Computed values

ZB indium monophosphide, vacancy–Sn defect pair (Va_P–Sn_In), charge 0, atom: Sn with 3 P at 2.60 to 2.64 Å, part of the defect by r2SCAN ΔSCF (remark: such values missed their lab check, which had only other elements; one k-point can split like atoms by about 0.3 eV) => ΔEB(Sn 3d) relative to Sn_In (q = +1) -1.24 eV, initial-state term of ΔEB(Sn 3d) (reference: Sn on the In site, defect charge +1) -1.23 eV, core-hole screening contribution to the Sn 3d binding-energy shift with respect to substitutional Sn_In with charge +1 -0.01 eV
alpha-SnO (space group P4/nmm), In on Sn's site next to a vacancy of O, charge +1, atom: Sn with 3 O at 2.14 to 2.17 Å, 2.3 Å from the defect by HSE06 ΔSCF on r2SCAN geometries (remark: such values missed their lab check, which had only other elements) => ΔBE(Sn 3d) vs. defect-free bulk 0.20 eV